- K2Pu2F7 (Cmmm): DFT (r2SCAN) average volume per atom 18.8 A^3/atom
- Y3Cu2Ga7 (#166): DFT (r2SCAN) optical reflectivity R at 450 nm 62 %, optical reflectivity R at 550 nm 60 %, optical reflectivity R at 633 nm 61 %, optical reflectivity R at 650 nm 61 %
- NbFeAs (Pnma): DFT (r2SCAN) Bader partial charge averaged over Nb sites 1.04 e, Bader partial charge averaged over Fe sites 0.21 e, Bader partial charge averaged over As sites -1.24 e
- Sr2PdZn7 (#115): DFT (r2SCAN) stiffness matrix element C11 90.0 GPa, stiffness matrix element C12 31.6 GPa, stiffness matrix element C13 54.6 GPa, stiffness matrix element C33 77.9 GPa, stiffness matrix element C44 20.9 GPa, stiffness matrix element C66 16.5 GPa
- K2MgI4 (P21/m): r2SCAN+rVV10 ΔE_hull 22 meV atom⁻¹, cohesive energy Ec 2.82 eV per atom, D_calc 3.49 g/cm3, DFT+SOC formation energy -1.453 eV per atom
- PbYCuSe3 (#63): DFT (r2SCAN) average volume per atom 24.3 A^3/atom
- Zn2Mo3O8 (#186): r2SCAN+U Zn 3d orbital occupancy per atom 9.9, zinc 3d band centre (filled states only, valence band top at zero) -4.94 eV, Mo 4d orbital occupancy per atom 3.9, molybdenum 4d band centre (filled states only, valence band top at zero) -3.38 eV, O 2p orbital occupancy per atom 5.0, oxygen 2p band centre (filled states only, valence band top at zero) -3.82 eV
- Sc2CrTeO8 (#65): DFT (r2SCAN) stiffness matrix element C44 50.1 GPa, stiffness matrix element C55 151 GPa, stiffness matrix element C66 41.1 GPa
- C20H16Cl2N2O4Zn2 (#2): r2SCAN+rVV10 effective mass of holes in the [110] direction 7.0 m0, effective mass of holes at an angle of 16° to [1−1−1] 45 m0
- RhInSn3 (#12): DFT (r2SCAN) DOS(EF) 0.33 per eV per atom
- La2Pd6SbP (Pmmn): DFT (r2SCAN) Pd–P nearest-neighbor distance 2.34 Å, Pd–Sb nearest-neighbor distance 2.60 Å, La–Pd nearest-neighbor distance 3.05 Å
- K3NpSi2O8 (#12): DFT (r2SCAN) Np atomic magnetic moment μ(Np) 1.81 μ_B
- Ca8Bi3Sb3 (#5): r2SCAN+rVV10 average volume per atom 30.7 A^3/atom
- NaGdMgWO6 (#4): DFT (r2SCAN) average Bader volume of Na 8.1 Å^3, average Bader volume of Gd 13.7 Å^3, average Bader volume of Mg 4.6 Å^3, average Bader volume of W 8.6 Å^3, average Bader volume of O 13.4 Å^3
- CaIn2Si2O8 (#14): DFT (r2SCAN) conduction-band effective mass along b 0.45 m0, me* at 15° from [101] 0.46 m0, me* at 20° from [10−1] 0.51 m0
- Sb3Te2Se2 (#12): r2SCAN+rVV10 Fermi-level DOS including spin-orbit effects 0.37 per eV per atom